With DFT (PBEsol), we obtain for Co (space group P63/mmc) (in shear on (0001) along [1-100], other stresses relaxed) a strain perpendicular to the slip plane at a shear strain of 1.4% of 0.0 %, a strain perpendicular to the slip plane at a shear strain of 3.5% of 0.1 %, a strain perpendicular to the slip plane at a shear strain of 7% of 0.3 %, a strain perpendicular to the slip plane at a shear strain of 8.8% of 0.5 %, a strain perpendicular to the slip plane at a shear strain of 9.4% of 0.5 % and a strain perpendicular to the slip plane at a shear strain of 10.5% of 0.6 %.
With optB88-vdW//rev-vdW-DF2, we obtain for the reaction RuCp2* → Ru(Cp)* + (Cp)* on Ru(10-15) precovered with 1.8 (Cp) per nm² (1.69 nm² cell) (remark: the same calculation in rev-vdW-DF2 missed its lab check on clean surfaces' barriers; it binds differently on the clean surface) a change in apparent activation energy relative to the clean surface, both measured from the gas phase of 0.71 eV.